Simulation summary

Calculations on Cd2TiSnO6 in R3 with PBE yield a calculated energy gap of 2.21 eV.
With PBE0@PBE, we obtain for anti-K2NiF4-type Ba4Sb2O a calculated energy gap of 1.85 eV.
Calculations on ordered MgTe0.5S0.5 in P4/mmm with WC yield a calculated energy gap of 0.87 eV.
Calculations on HfSn3O8 in Pmmm (+3% equibiaxial strain in (010)) with GLLB-SC yield a calculated energy gap of 3.25 eV.
Calculations on zinc-blende CdSe in F-43m with HSE06@PBE yield a calculated energy gap of 1.39 eV. Measurements on it find a band gap of 1.7 eV (sphalerite, 300 K, direct).
With PBE, we obtain for ZnBi2O6 in Pmn2_1 a calculated energy gap of 0.00 eV. Experimentally, ZnBi2O6 (P42/mnm) has an optical gap of 1.53 eV (diffuse reflectance).
With PBE+D3(BJ), we obtain for GaSb3SeTe5 in Pm (remark: doubtful: the cells may differ in a second way, such as a distortion that only some of them made, so their differences needn't come from the stated change) a calculated energy gap of 0.00 eV.
Calculations on Cs6OCl4 in R-3c with r2SCAN yield a calculated energy gap of 2.52 eV.
Calculations on PdAu4Cu3Sn4 in C2/m with r2SCAN+SOC yield a calculated energy gap of 0.00 eV.
Calculations on FeS in P6_3mc with PBEsol (remark: doubtful) yield a calculated energy gap of 0.00 eV. Experimentally, FeS (P-62c) has a band gap of 0.1 eV (p-type).
Calculations on InCu7O4 in C2/m (+1.5% equibiaxial strain in (001)) with HSE03 yield a calculated energy gap of 0.99 eV.
Calculations on MgCo6P4 in P-6m2 (under uniaxial strain of -1% in the [0001] direction) with LDA yield a calculated energy gap of 0.00 eV.
With PBE, we obtain for Ba3Ti3O8 in C2/m (under uniaxial strain of +1% in the [100] direction) a calculated energy gap of 0.00 eV.
Calculations on HfSi5N8 in F-43m with GLLB-SC yield a calculated energy gap of 5.71 eV.
With PBE, we obtain for a sheet of SnSe (+0.75% biaxial strain in its plane) a calculated energy gap of 1.00 eV.
With PBEsol, we obtain for LaLuN2 in P4/mmm a calculated energy gap of 0.00 eV.